Computed values

Task: estimate the PBEsol result for monoclinic Ba2Cd4GeLi4Si3 (Cm).
Answer: average distance from Ge to its 10 nearest neighbors 3.000 Å and average distance from Si to its 10 nearest neighbors 2.982 Å

Task: estimate the r²SCAN result for monoclinic Ge2Si4TaTi2 (C2).
Answer: average distance from Ge to its 10 nearest neighbors 2.709 Å and average distance from Si to its 10 nearest neighbors 2.700 Å